{"compound": "wurtzite GaN", "space_group": "P63mc", "system": "Fe on Ga's site next to O on N's site, charge 0, spin 2, about Cs symmetry, nucleus: Ga with 4 N at 1.91 to 1.96 Å, 3.2 Å from the atom with the most spin, mean of 2 alike", "method": "r2SCAN on HSE06 geometries", "⁶⁹Ga quadrupole coupling constant [MHz]": -8.74, "net unpaired spin inside the atomic Voronoi polyhedron [electrons]": 0.009}